VRuRhZn (#216) by r2SCAN -> bulk elastic modulus 244 GPa
LaBi2O4I (#123) by r2SCAN -> bulk elastic modulus 66 GPa
perovskite RbCuF3 (#140) by r2SCAN -> bulk elastic modulus 51 GPa
Zr3Rh5 (#63) by r2SCAN -> bulk elastic modulus 196 GPa
YNi3Rh2 (#65) by r2SCAN -> bulk elastic modulus 184 GPa
Sr3Mg4Pd4 (#71) by r2SCAN -> bulk elastic modulus 51 GPa
Sr3P2 (#122) by r2SCAN+rVV10 -> bulk elastic modulus 38 GPa
ThPd2Ge2 (I4/mmm) by r2SCAN -> bulk elastic modulus 139 GPa
LaRhSb (#109) by r2SCAN+rVV10 -> bulk elastic modulus 101 GPa
antiperovskite Mn3IrN by r2SCAN -> bulk elastic modulus 174 GPa
LuCuSn (P63/mmc) by r2SCAN -> bulk elastic modulus 85 GPa
SrYPt2As2 (#194) by r2SCAN -> bulk elastic modulus 96 GPa
Ba12Au6Sn (#204) by r2SCAN -> bulk elastic modulus 18 GPa
AgBi2InS5 (#36) by r2SCAN -> bulk elastic modulus 39 GPa
CuMg3O4 (#221) by r2SCAN -> bulk elastic modulus 175 GPa
Zr12CuAl3 (P4/mmm) by r2SCAN -> bulk elastic modulus 101 GPa
CsCu2NbTe4 (#33) by r2SCAN+rVV10 -> bulk elastic modulus 21 GPa
Au4Si (#20) by r2SCAN -> bulk elastic modulus 121 GPa
CsLa2AgS4 (#63) by r2SCAN+rVV10 -> bulk elastic modulus 49 GPa
Tl4ZrS4 (#2) by r2SCAN+rVV10 -> bulk elastic modulus 28 GPa
SrAu2GaGe (#129) by r2SCAN -> bulk elastic modulus 81 GPa
Pr2Mo4O15 (#2) by r2SCAN -> bulk elastic modulus 54 GPa
Mg5AgIn4 (P4/mmm) by r2SCAN -> bulk elastic modulus 49 GPa
AgIn2AsS2 (#119) by r2SCAN+rVV10 -> bulk elastic modulus 61 GPa